{"compound": "C4Cl3CoO4Ge", "space_group": "No. 146", "system": "at 1.5 GPa", "method": "HSE06+D3(BJ)", "frequency of the lowest Γ-point optical mode (negative values denote imaginary frequencies) [1/cm]": 69.70}
{"compound": "Pt2MoSe5Te", "space_group": "No. 156", "method": "r2SCAN+rVV10", "remark": "without LO-TO splitting", "highest phonon wavenumber at q = 0 (without LO–TO splitting) [1/cm]": 256}
{"compound": "TaIrCuAl5", "space_group": "P3m1", "method": "HSE06", "density of states N(E) averaged over approximately EF ± 0.2 eV [states/eV per atom]": 0.322}
{"compound": "CoRh", "space_group": "No. 221", "method": "MACE-MPA-0 (machine-learned potential)", "total energy with respect to the C2/m structure [meV per atom]": 113.3}
{"compound": "La2Pt8P", "space_group": "Amm2", "method": "TPSS", "remark": "doubtful: it includes the strain energy of another functional's geometry", "formation energy from the elements [eV/atom]": -0.88}
{"compound": "WV2HfO10", "space_group": "No. 75", "method": "mBJ", "remark": "doubtful: the cell's symmetry or starting geometry may have kept it from a lower structure", "onset energy of strong light absorption (abs. coeff. 10/μm) [eV]": 3.708}
{"compound": "IrMoSi", "space_group": "No. 62", "method": "PET-OMat-S (machine-learned potential)", "frequency of the lowest Γ-point optical mode (negative values denote imaginary frequencies) [1/cm]": 98.97}
{"compound": "Ti6Sc2N", "space_group": "No. 225", "system": "+1.5% uniaxial strain along [001]", "method": "optB86b-vdW", "density of states N(E) averaged over approximately EF ± 0.2 eV [states/eV per atom]": 1.294}
{"compound": "IAtCl2", "space_group": "No. 2", "method": "r2SCAN+D3(BJ)", "effective mass of electrons [mₑ]": 0.85}
{"compound": "SnPd5Te2", "space_group": "No. 139", "system": "+2% biaxial strain in the (001) plane, other dimensions held", "method": "r2SCAN+D3(BJ)", "average nearest-neighbor distance [Å]": 2.687, "minimum first-shell distance around Sn [Å]": 2.810, "longest Sn bond length in the first coordination shell [Å]": 2.894}
{"compound": "Al4CoPt2Ir", "space_group": "No. 65", "method": "SevenNet-l3i5 (machine-learned potential)", "formation energy from the elements [eV/atom]": -0.89}
{"compound": "SiSn", "space_group": "No. 186", "method": "WC", "remark": "doubtful: it includes the strain energy of another functional's geometry", "total energy with respect to the P3m1 structure [meV per atom]": 0.75}
{"compound": "C4H9N", "space_group": "No. 14", "system": "+4.5% shear strain between [100] and [010]", "method": "r2SCAN+rVV10", "remark": "doubtful: the cell may not be fully relaxed", "calculated E_gap [eV]": 4.51}
{"compound": "CoAl7MoW2", "space_group": "No. 8", "method": "PBEsol", "Debye temperature from elastic wave velocities [K]": 448.1}
{"compound": "ZnCdSe4", "space_group": "P21/c", "method": "LDA", "calculated E_gap [eV]": 0.57}
{"compound": "Al3GaP2As2", "space_group": "No. 35", "method": "HSE06", "formation energy from the elements [eV/atom]": -0.63}